Simulation summary

Formula & Space group & Case & Method & Remark & Result \\
\hline
Ba2GaAl7 & P-4m2 & - & LDA & doubtful & density of states within about 0.2 eV of the Fermi level 0.230 states/eV per atom \\
TiS & P63/mmc & - & LDA & doubtful: the average over energy may be far from the value at the Fermi level itself, and can even change the other way & density of states within about 0.2 eV of the Fermi level 0.557 states/eV per atom \\
Zn$_{3}$BaSi & R3m, No. 160 & - & r²SCAN & - & density of states within about 0.2 eV of the Fermi level 0.446 states/eV per atom \\
NbCu4 & I4/m & - & GGA-PBEsol & - & density of states within about 0.2 eV of the Fermi level 0.655 states/eV per atom; elastic constant C11 235.5 GPa; elastic constant C12 161.3 GPa; elastic constant C13 142.2 GPa; elastic constant C33 243.3 GPa; elastic constant C44 48.33 GPa \\
PtLaP & I4$_{1}$md, No. 109 & - & HSE06 & - & density of states within about 0.2 eV of the Fermi level 0.291 states/eV per atom \\
BaCuZnIn & R3m & on the lattice of BaPtZnIn & r²SCAN & - & density of states within about 0.2 eV of the Fermi level 0.670 states/eV per atom; mean Fermi velocity 4.176 10⁵ m/s; Drude plasma energy (mean over directions) 4.484 eV; Drude plasma energy (in the basal plane) 5.039 eV; Drude plasma energy (along c) 3.090 eV; resistivity times mean free path, ρλ (mean over directions) 16.50 10⁻¹⁶ Ω m² \\
Sn$_{2}$AuNi & P-3m1, No. 164 & - & HSE06 & - & density of states within about 0.2 eV of the Fermi level 0.332 states/eV per atom; mean Fermi velocity 9.806 10⁵ m/s \\
W$_{2}$ZrTa$_{3}$ & P4/mmm, No. 123 & +3% axial strain in the [001] direction & r²SCAN & - & density of states within about 0.2 eV of the Fermi level 0.929 states/eV per atom; energy relative to the unstrained cell 9.347 meV/atom; uniaxial stress, positive in tension 5.501 GPa \\